DFT results

r2SCAN ΔSCF on r2SCAN+rVV10 geometries gives a surface Ir atom (bonded to H and 9 Ir; 1.2 Å below the adsorbate-free surface's top heavy atom) beside the adsorbed product of the step Pt(MeCp)Me3 → C9H15Pt* + H* (Pt(MeCp)Me3 dissociates at a C-H bond of the ring's methyl) on Ir(111)-(2×2)-O (θ = 1/4, fcc sites) (at a coverage of 0.98/nm²) (remark: its lab check passed, but had no case like this; the product may have lower forms) a core-level Ir 4f7/2 binding energy (from the Fermi level, calibrated to one measured line) of 60.43 eV, a core-level Ir 4f7/2 binding-energy shift (relative to the substrate's own line) of -0.38 eV, an initial-state part of the Ir 4f7/2 shift (relative to the substrate's own line) of -0.57 eV and a final-state (screening) part of the Ir 4f7/2 shift (relative to the substrate's own line) of 0.19 eV.